Task: estimate the PW91 result for the (101̄1) facet of Li₂HfN₂ in P3̄m1 (5.0 Å thick layer).
Answer: CBM depth below vacuum 0.60 eV

Task: estimate the GGA-PBE result for the (100) facet of HfSnO₄ in P4̄2₁m (4.8 Å thick layer).
Answer: calculated VBM–CBM gap 2.31 eV

Q: What does LDA give for YGaAl₂O₆ in R3?
A: The average electron effective mass is 0.37 mₑ.

Task: estimate the LDA result for a free-standing 2D crystal of Janus PtSSe in P3m1 (2-layer-thick film) (remark: doubtful).
Answer: ionization potential (IP) 5.90 eV

Task: estimate the GGA-PBEsol result for the neutral Sc_La defect in LaScSb in I4/mmm (calculated in a cell of 30 atoms).
Answer: average displacement of first-nearest-neighbor atoms away from the defect site -0.079 Å and maximum displacement of a host atom from its unrelaxed position 0.104 Å

Task: estimate the vdW-DF result for the C_N defect (site 1 of 4) in CrMoN₂ in P3m1 (doped with 6.25% carbon) (remark: doubtful).
Answer: near-Fermi-level density of states (DOS, window half-width ≈ 0.4 eV) 0.596 states/eV per atom

Task: estimate the GGA-PBEsol result for the (112̄0) facet of ordered Sc₀.₅Ga₀.₅N in P3m1 (5.0 Å thick layer).
Answer: ionization potential (IP) 4.46 eV

Task: estimate the LDA result for the (100) facet of ordered In₀.₂Ga₀.₈As in Imm2 (8.3 Å thick layer).
Answer: ionization potential (IP) 5.00 eV

Q: What does LDA give for the Sb_Sn defect (site 2 of 2) in ordered Sn₀.₂Si₀.₃Ge₀.₅ in Cm (substitution level 1/6)?
A: The substitution energy is 0.59 eV.

Task: estimate the TPSS result for a neutral Te vacancy (site 2 of 2) in Ge2STe in Cm (32-atom cell, from the pure elements) (remark: doubtful: it includes the strain energy of another functional's geometry).
Answer: energy of formation 1.34 eV

Task: estimate the GGA-PBEsol result for ordered AgBr₀.₇₅Cl₀.₂₅ in Pm3̄m (remark: doubtful: it includes the strain energy of another functional's geometry).
Answer: energy of mixing ΔE_mix (reference states: AgBr and AgCl, both in space group Fm3̄m) 4.193 meV per atom

Q: What does GGA-PBE give for the As_O defect (5-fold site) in BST50 in I4mm (doped with 16.7% arsenic)?
A: The lattice parameter a is 5.764 Å, the unit cell dimension c is 10.41 Å, the avg. dopant–NN distance (2 neighbors) is 2.614 Å and the relative change in volume per atom is 32.31 %.

Task: estimate the GGA-PBE result for a free-standing 2D crystal of ordered SnS₁.₂₅Te₀.₇₅.
Answer: near-Fermi-level density of states (DOS, window half-width ≈ 0.4 eV) 0.194 states/eV per atom

Q: What does GGA-PBEsol give for HfSe in P6̄m2?
A: The enthalpy of formation is -1.29 eV per atom.

Task: estimate the PBE+D3(BJ) result for the (100) facet of rutile germania (9.0 Å thick layer).
Answer: CBM depth below vacuum 6.35 eV

Q: What does GGA-PBEsol give for the neutral V_Re defect in ReRu in R3̄m (calculated in a cell of 32 atoms)?
A: The near-Fermi-level density of states (DOS, window half-width ≈ 0.4 eV) is 0.989 states/eV per atom.